The complex formed by a zirconium-for-indium substitution and a molybdenum-for-indium substitution in cubic In₂O₃ was studied in r2SCAN, where its complex binding energy for Mo_In⁺³ + Zr_In⁺¹ -> (Mo_In–Zr_In)⁺⁴ (positive means attraction) equals -0.90 eV, its complex binding energy for Mo_In⁺² + Zr_In⁺¹ -> (Mo_In–Zr_In)⁺³ (positive means attraction) equals -0.61 eV and its complex binding energy for Mo_In⁺¹ + Zr_In⁺¹ -> (Mo_In–Zr_In)⁺² (positive means attraction) equals -0.29 eV.
Within HSE06, the complex formed by the nitrogen interstitial and a titanium-for-hafnium substitution in monoclinic HfO₂ (remark: Ti_Hf–N_i(-3) can rearrange into a lower defect; Ti_Hf–N_i can rearrange into a lower defect; N_i(-3) can rearrange into a lower defect; the host may rearrange around N_i(-3); N_i can rearrange into a lower defect) is found to have a complex binding energy for Ti_Hf⁰ + Nᵢ⁻³ -> (Ti_Hf–Nᵢ)⁻³ (positive means attraction) of 0.72 eV.